| compound | space group | system | theory | remark | highest Γ-point phonon frequency [1/cm] |
|---|---|---|---|---|---|
| CoIn₂Sc₃ | P4/mmm, tetragonal | -1.2% biaxial strain in the (110) plane | PET-OMat-S (machine-learned potential) | without LO-TO splitting | 274 |
| SnSiC | P-3m1 | - | GGA-PBEsol | without LO-TO splitting | 829 |
| BrClH₂K₄ | P2/m, monoclinic | at 4 GPa | GGA-PBEsol | without LO-TO splitting | 764 |
| Ba₂BiO₆Ta | R3̄, rhombohedral | at 20 GPa | GGA-PBEsol | without LO-TO splitting | 859 |
| Ba₂CaPbTe₄ | P2/m, monoclinic | - | r²SCAN | without LO-TO splitting | 163 |
| O₅PbZnZr | P1̄, triclinic | - | GGA-PBEsol | without LO-TO splitting | 693 |
| Cu₂MgSeSiTe₃ | Cm, monoclinic | +0.75% biaxial strain in the (001) plane | r²SCAN | without LO-TO splitting | 365 |
| anti-K2NiF4-type Bi₂Ca₄O | - | +3% shear strain between [100] and [001] | r²SCAN | without LO-TO splitting | 316 |
| hexagonal mercuric oxide | - | +3% biaxial strain in the (11-20) plane | rVV10 | without LO-TO splitting | 525 |
| Al₂As₃Ga₂Sb | Fmm2, orthorhombic | - | GGA-PBEsol | without LO-TO splitting | 356 |
| As₂BaMg | P6̄m2, hexagonal | - | vdW-DF3-opt1 | without LO-TO splitting | 237 |
| AgBSe₂ | Cc, monoclinic | - | HSE | without LO-TO splitting | 818 |
| Au₂RhZr | P4/mmm, tetragonal | - | GGA-PBEsol | without LO-TO splitting | 187 |
| O₆SSnSr | P312, trigonal | - | r²SCAN | without LO-TO splitting | 748 |
| TaW₅ | Cmmm, orthorhombic | -2.4% uniaxial strain along [001] | r²SCAN | without LO-TO splitting | 231 |
| CuInSSe | I2₁2₁2₁, orthorhombic | -0.75% uniaxial strain along [001] | CHGNet 0.3.0 (machine-learned potential) | without LO-TO splitting | 226 |
| Pt₄Ti₃ | I4/mmm, tetragonal | - | GAM | without LO-TO splitting | 270 |
| Si₃Sn | Cm, monoclinic | +3% biaxial strain in the (001) plane | LDA | without LO-TO splitting | 468 |
| Ga4Al2P3As3 | P-4m2 | +4.5% uniaxial strain along [100], other dimensions held | r²SCAN | without LO-TO splitting | 421 |
| AuGeLaZn₂ | Imm2, orthorhombic | - | PET-OMat-S (machine-learned potential) | without LO-TO splitting | 219 |
| Cl₂FLa | P6₃/mmc, hexagonal | - | rVV10 | without LO-TO splitting | 332 |
| Cu₂I₆Te | R3̄, rhombohedral | - | LDA | without LO-TO splitting | 201 |
| D022 Ni₃V | - | - | MEAM (force field) | without LO-TO splitting | 426 |
| Ga₅P₃Se₃ | Pmm2, orthorhombic | - | GGA-PBEsol | without LO-TO splitting | 382 |
| GaRhSr₂ | R3m, rhombohedral | - | GGA-PBEsol | without LO-TO splitting | 222 |
| CaRuSi₂Zn | I4̄m2, tetragonal | - | r²SCAN | without LO-TO splitting | 388 |
| AuCsS | Cmcm, orthorhombic | - | r²SCAN | without LO-TO splitting | 327 |
| P₄SiTl₂Zn | I4̄2m, tetragonal | - | MACE-MPA-0+D3(BJ) (machine-learned potential) | without LO-TO splitting | 399 |
| Sr2Zn3CdO6 | C2 | - | r²SCAN | without LO-TO splitting | 623 |
| AsBeCs | P6̄m2, hexagonal | - | GGA-PBEsol | without LO-TO splitting | 523 |
| BaAu3 | R-3m | - | GGA-PBEsol | without LO-TO splitting | 137 |
| AgAlC₄N₄ | P4̄3m, cubic | - | r²SCAN | without LO-TO splitting | 2280 |